r2SCAN+rVV10 run on dehydrated amorphous SiO₂ with strained, exposed Si sites and 1.4 free OH/nm², C atom (bonded to N and 3 C; one of 2 alike) of intact adsorbed SiH2(NHtBu)2, coverage = 0.69/nm2 (remark: one small patch, and a learned potential made the glass; the surface is metastable, as it has a lower form) finished: bond length C-N = 1.49 Å, bond length C-C = 1.53 Å, height above the adsorbate-free surface's top heavy atom = 2.5 Å
RPBE at r2SCAN's lattice run on monoclinic ZrO2 (P21/c), C on O's site next to N on O's site, charge +1, at a 3-fold site of O, C1 symmetry finished: bond length C-N (at the defect) = 1.286 Å